Computed values

At the r2SCAN meta-GGA level, O-site C (C_O) in B1 MgO (relaxed off-site C, interstitial–vacancy-like configuration, defect charge +4) shows a C displacement from the ideal lattice site of 1.76 Å.
According to RPBE//rev-vdW-DF2, the bond scission of adsorbed CHCO that gives CHC* and O* on ruthenium (0001) (remark: not checked against measurements) has a reaction energy for separately adsorbed reactants and products of -0.65 eV.
At the B3LYP-D4/C-PCM level, the first transition state in the aqueous cleavage of the Ge-H bond of Ge(SiH3)2F-H (a cluster model of SiGe) by F⁻ (3 further explicit waters, etchant at 1 mol/L, associative path; at this point: Ge-O forms and 2 H transfers) shows a length of the Ge–H bond to the leaving group of 1.541 Å, a magnitude of the imaginary frequency ν‡ of 676 1/cm, an incipient Ge–O bond length of 2.113 Å and an angle of the bond being formed to the leaving-group bond of 90 degrees.
At the LAK with a full core hole on r2SCAN geometries level, an O atom (neighbours Zn at 1.96 Å (which has 4 O), Zn at 2.02 Å (4 O), Zn at 2.03 Å (4 O), In at 2.13 Å (5 O)) in a-InZnO (In:Zn = 1:3) (pristine, quenched model 1, 1 eV broadening, energies calibrated against the measured ZnO peak) (remark: not checked against measurements; a learned potential made the glass) shows an oxygen K-edge photoabsorption cross section at peak 1 of 4 of 0.86 Mb, a σ_abs at O K-edge peak 2 of 4 of 0.82 Mb, an O K-edge absorption cross section at the 3rd of 4 peaks of 0.59 Mb and an O K-edge XAS peak cross-section (peak 4 of 4) of 0.44 Mb.
According to r2SCAN meta-GGA, the 24 Ga atoms in amorphous InGaZnO4 of low density (5.24 g/cm³) (defect-free, quenched sample 1) (remark: not checked against measurements; a learned potential made the glass) has a standard deviation of per-atom Ga 1s binding-energy shifts in the initial-state approximation of 0.29 eV, a minimum initial-state Ga 1s binding energy shift relative to the mean of -0.74 eV and a highest Ga 1s binding energy shift from the atoms' average in the initial-state approximation of 0.74 eV.
According to ωB97X-D3(BJ), gaseous Al(MeCp)⁺ (doublet, cation of: (methylcyclopentadienyl)aluminium) has a Hirshfeld charge q(Al) of 0.61 e, a q_Hirshfeld(MeCp) of 0.39 e, a Hirshfeld ρ_s(Al) of 0.86 and a sum of Hirshfeld atomic spin populations over the methylcyclopentadienyl (MeCp) ligand of 0.14.
At the RPBE on rescaled rev-vdW-DF2 geometries level, iodine replacing one host atom in the outermost plane of the rhodium (100) surface (iodine relaxes away from the ideal site) (remark: the same calculation in rev-vdW-DF2 missed its lab check on pure metals; metastable, as the impurity lies lower away from the site) shows a substitution energy of I for Rh (I referenced to gas-phase HI minus ½ H2, Rh to solid Rh) of -1.08 eV and a segregation energy E_seg with respect to the same type of site at a depth of 3.7 Å (negative if this site is favoured) of -3.83 eV.
At the r2SCAN+rVV10 with HSE06 band edges level, Ge-site P (P_Ge) in orthorhombic GeSe (remark: this method missed its lab check) shows a highest thermodynamically stable charge state of 1 e and a lowest value of q among the stable charge states of -1 e.
At the DFT (PBEsol) level, polar orthorhombic (Pca21) ZrO2 with La on 3.12% of the cation sites and Nb on 3.12% of the cation sites (fully relaxed, one Zr30LaNbO64 special quasirandom structure (SQS), single-domain, x_1 along the long axis and x_3 along P, with P referenced to fluorite) (remark: not checked against measurements) shows a C11 of 343 GPa, a C22 of 367 GPa, a C33 of 350 GPa, a C23 of 125 GPa, a C13 of 106 GPa and a C12 of 138 GPa.
According to PBE0-D3(BJ)//ωB97X-D3(BJ), the gas-phase dissociation GaMe2(acac) → GaMe(acac) + CH3 (acac: acetylacetonato) (remark: not checked against measurements) has a dissociation energy at 0 K of 3.27 eV.
According to harmonic transition-state theory on r2SCAN+rVV10//rev-vdW-DF2, the reaction NH* + O* → OH* + N* on Ru/Si-terminated CsCl-type RuSi(110) (remark: the same calculation in rev-vdW-DF2 missed its lab check on barriers) has a lg(k_f/s⁻¹) at 200 °C, site-normalised, unit coverages of -1.0, a lg(k_f/s⁻¹) at 300 °C, site-normalised, unit coverages of 1.5, a lg(k_f/s⁻¹) at 400 °C, site-normalised, unit coverages of 3.3 and a log10 k_b (s⁻¹ per site, unit coverages) at 300 °C of 7.7.
At the DD-r2SCAN + one-dimensional multiphonon theory with HSE06 coupling level, Si-site Zn (Zn_Si) in β-Si3N4 [No. 176] (N↑ − N↓ equivalent to 1 μB at q = -1 and 0 μB at q = -2) (remark: from an extrapolated curve; near or past the s-wave limit, so it only shows fast capture; such values missed their lab check badly, and real capture can be far faster) shows a σ_p(T = 300 K) for direct multiphonon capture of a hole at a defect of charge -2 of 3.5e-16 cm².
At the r2SCAN meta-GGA level, O_i in a-Ga-Zn-O (Ga:Zn = 1:5) (where at net charge 0 the defect is a peroxide dumbbell, its two O ends bound to Zn at 1.99/2.02 Å and 2.05/2.12 Å respectively) (remark: a learned potential made the glass; not checked against measurements, and a related check on crystals missed; the RPA puts such levels lower in energy; one site in one model) shows an E_c − ε(0/2−) of 0.98 eV.
According to HSE06 (relaxed in HSE06), F on O's site in amorphous In-Ga-Zn oxide (In:Ga:Zn = 2:1:3) (mean over sites) (remark: a learned potential made the glass; not checked against measurements) has a ΔE_rxn of O vacancy filling (½F2 reference, charge 0 → +1, E_F = E_C, negative when favored) of -4.38 eV.
At the DFT (PBEsol) level, Zr in fcc Cu at the Σ = 11 symmetric tilt boundary, GB plane (113), rotation axis [1-10] (one solute per 0.85 nm² of boundary area) (remark: only its sign in r2SCAN was checked against measurements) shows a Rice-Wang strengthening energy per solute atom (positive = strengthening, negative = embrittling), solute left at its as-cleaved site of 0.29 eV.
According to ωB97M-V/SMD//B3LYP-D4, the aqueous cleavage of the Ge-Ge bond of Ge(GeH3)(OH)2-GeH3 (a cluster model of germanium) by F⁻ with NH4⁺ (reactants plus 3 explicit H2O, preformed etchant complex conc. 1 M, associative mechanism) (remark: this method missed its lab check) has a Gibbs free energy of the reactant complex relative to the separated reactants at 25 °C of 19.9 kJ/mol, a Gibbs free energy of the first transition state (Ge-F bond formation) relative to the separated reactants at 25 °C of 46.3 kJ/mol, a relative free energy ΔG of the adduct IM1 at 25 °C (separated reactants taken as zero) of 37.7 kJ/mol, a Gibbs free energy ΔG at 25 °C of the second transition state, in which the Ge–Ge bond breaks, referenced to infinitely separated reactants of 105.6 kJ/mol, a G_rel of intermediate 2 after bond scission and attachment of a new group to the center (25 °C, reference: separated reactants) of 98.3 kJ/mol and a ΔG‡ for H transfer via TS3 measured from the separated reactants at 25 °C of 117.3 kJ/mol.